Computed values

## Ag$_{2}$In$_{2}$SeS$_{3}$ [C2, no. 5]
DFT (LDA) results
volume: 24.1 Å³/atom

## HfV$_{2}$Si$_{6}$ [C222, no. 21]
MS-PBEl results
volume: 13.8 Å³/atom